Calculated properties

r²SCAN+U+rVV10 gives HgVSbI6 (space group P312) a magnetic moment at the Hg site of -0.12 Bohr magnetons and a magnetic moment at the V site of 2.64 Bohr magnetons.
DFT (r2SCAN) predicts that MgAg4Zn8 (space group Pmm2) has a formation energy of 0.00 eV per atom.
DFT (r2SCAN) gives GdCrPoO6 (space group P-31c) a magnetic moment at the O site of 0.00 Bohr magnetons.
DFT (r2SCAN) predicts that Ba2LaTeO6 (space group C2/m) has a g(EF) of 0.26 per eV per atom.